A surface Hf atom (bonded to 3 O, 4 F and H; 2.2 Å below the adsorbate-free surface's top heavy atom) beside intact adsorbed SiH3(NiPr2) on fluorinated monoclinic HfO2(-111) with a surface F density of 18.3 × 10¹⁴ cm⁻² (at a coverage of 0.76/nm²) was studied in r²SCAN ΔSCF on r²SCAN+rVV10 geometries (remark: its lab check passed, but had no case like this; the surface is metastable, as it has a lower form; its calibration, in a metal, may not carry over; a bond of the surface opens; less sure, as electrons probably drifted into a level that the hole pulls down; less sure for a transition metal in a compound), where its Hf 4f7/2 binding energy (referenced to the vacuum level of the adsorbate-free surface, calibrated to one measured line) equals 24.33 eV.